## H_O in a-InGaZnO$_4$ (cooling rate 3 K/ps), H bound to Ga/In at 1.61/2.03 Å, q = +1, no O closer to H than the one at 2.48 Å
DFT-r2SCAN results
remark: a learned potential made the glass; this method's wavenumbers just missed their lab check
highest hydrogen mode frequency, harmonic: 1829 cm-1
H Bader charge: -0.46 e

## amorphous HfO$_2$ with 6.7 OH/nm², reaction HfI4 → HfI4* (between the inhibitors) at a full inhibitor layer of (dimethylamino)trimethylsilane (bound by SiMe3(NMe2) + H* → SiC3H9* + C2H7N; 2.5 per nm²), less one molecule per cell,, at a gas pressure of 10 Pa, in a 1.19 nm² simulation cell
transition-state theory on HSE06-D3(BJ)//r2SCAN+rVV10 results
remark: not checked against measurements; a higher saddle may lie on the way; a lower path may exist; from a constrained structure, not a true saddle; one patch of a glass that a learned potential made; the top may be a constrained point on the way into the layer; with estimated vibrations
decadic logarithm of the rate coefficient in s⁻¹ for reaction out of the adsorbed state at 250 °C: 4.4

## amorphous SiO$_2$ with 4.1 OH/nm², reaction O-H* + HfCp2Cl2 → O-Hf(C5H5)2Cl* + HCl (HfCp2Cl2 = dichlorobis(cyclopentadienyl)hafnium) at a full inhibitor layer of acetic acid (bound by AcOH + OH* → C2H3O2* + H2O; 3.4 per nm²), at a gas pressure of 10 Pa, in a 1.45 nm² simulation cell
transition-state theory on rev-vdW-DF2//r2SCAN+rVV10 results
remark: not checked against measurements; a spectator ligand has slipped on or left its metal; an unconfirmed saddle; one patch of a glass that a learned potential made; the slab has a lower form; with estimated vibrations
log10 of the net turnover frequency in s⁻¹ at 150 °C, neglecting competing reactions: -26.0
log10 of the net turnover frequency in s⁻¹ at 250 °C, neglecting competing reactions: -21.7
log10 of the net turnover frequency in s⁻¹ at 350 °C, neglecting competing reactions: -18.7

## H loss from cyclo[CH(CH$_2$CH$_3$)CH$_2$CH$_2$CH$_2$CH$_2$CH$_2$]* to the surface, giving cyclo[C(CH$_2$CH$_3$)CH$_2$CH$_2$CH$_2$CH$_2$CH$_2$]* + H*, on Ru(10$\bar{1}$1)
RPBE//rev-vdW-DF2 results
remark: not checked against measurements
reaction energy with each species adsorbed separately: 0.47 eV